Simulation summary

An ordered monolayer of the alcohol C12H26O (R-OH → RO* + H*, R = dodecyl, H* on a surface anion) on bare rutile TiO2(110) was studied in r²SCAN+rVV10 on rev-vdW-DF2 geometries (remark: not checked against measurements; sensitive to the slab's thickness; a small difference, which magnifies errors; at one density or more, protons moved, so the layer isn't quite the equation's product), where its reaction energy ΔE_r per molecule inserted into the monolayer (from 2.61 to 3.49 molecules/nm², negative if downhill) equals -2.5 eV. Within optB88-vdW on rev-vdW-DF2 geometries, an ordered monolayer of the amine C6H7N (R-NH2 → RNH2*, R = phenyl) on bare Pt(111) (remark: not checked against measurements; a small difference, which magnifies errors; at one density or more, not every molecule is bonded to the surface) is found to have a reaction energy ΔE_r per molecule inserted into the monolayer (from 3.75 to 4.28 molecules/nm², negative if downhill) of -1.5 eV and a reaction energy ΔE_r per molecule inserted into the monolayer (from 4.28 to 5.00 molecules/nm², negative if downhill) of -0.3 eV. An ordered monolayer of the alcohol C10H5F17O (R-OH → RO* + ½ H2, R = 1H,1H,2H,2H-perfluorodecyl) on clean aluminum (111) surface was studied in optB88-vdW on rev-vdW-DF2 geometries (remark: not checked against measurements; a thicker slab binds a little more weakly; a small difference, which magnifies errors), where its reaction energy ΔE_r per molecule inserted into the monolayer (from 2.42 to 2.90 molecules/nm², negative if downhill) equals -2.0 eV and its reaction energy ΔE_r per molecule inserted into the monolayer (from 2.90 to 3.63 molecules/nm², negative if downhill) equals -2.0 eV. An ordered monolayer of the alkyne C14H26 (R-C≡CH → RCC* + ½ H2, R = dodecyl) on bare NiAl(110) was studied in rev-vdW-DF2 (remark: not checked against measurements; a small difference, which magnifies errors), where its reaction energy ΔE_r per molecule inserted into the monolayer (from 3.46 to 4.33 molecules/nm², negative if downhill) equals -2.8 eV. Within BEEF-vdW on rev-vdW-DF2 geometries, an ordered monolayer of the carboxylic acid C7H6O2 (R-COOH → RCOO* + H*, R = phenyl, H* on a surface anion) on bare α-Al2O3(1-102) (remark: not checked against measurements; a small difference, which magnifies errors) is found to have a reaction energy ΔE_r per molecule inserted into the monolayer (from 2.74 to 4.11 molecules/nm², negative if downhill) of -3.1 eV. Within rev-vdW-DF2, an ordered monolayer of the carboxylic acid C19H38O2 (R-COOH → RCOO* + H*, R = octadecyl, H* on a surface anion) on uncoated hexagonal La2O3 (0001) (remark: not checked against measurements; a small difference, which magnifies errors; at one density or more, includes a rearrangement of the surface) is found to have a reaction energy ΔE_r per molecule inserted into the monolayer (from 2.99 to 3.74 molecules/nm², negative if downhill) of -3.9 eV and a reaction energy ΔE_r per molecule inserted into the monolayer (from 3.74 to 4.99 molecules/nm², negative if downhill) of -1.2 eV. An ordered monolayer of the phosphonic acid C7H9O3P (R-PO(OH)2 → RPO3H* + H*, R = benzyl, H* on a surface anion) on bare SnO2(110) in the rutile structure was studied in BEEF-vdW on rev-vdW-DF2 geometries (remark: not checked against measurements; sensitive to the slab's thickness; a small difference, which magnifies errors; at one density or more, a proton has passed between the heads, so the equation gives their average form; at one density or more, protons moved, so the layer isn't quite the equation's product), where its reaction energy ΔE_r per molecule inserted into the monolayer (from 2.33 to 3.11 molecules/nm², negative if downhill) equals -1.6 eV. Within r²SCAN+rVV10 on rev-vdW-DF2 geometries, an ordered monolayer of the phosphonic acid C4H11O3P (R-PO(OH)2 → RPO3H* + H*, R = butyl, H* on a surface anion) on bare tetragonal SrTiO3(001), TiO2-ended (remark: not checked against measurements; a small difference, which magnifies errors; at one density or more, a proton has passed between the heads, so the equation gives their average form) is found to have a reaction energy ΔE_r per molecule inserted into the monolayer (from 3.30 to 4.95 molecules/nm², negative if downhill) of -1.5 eV.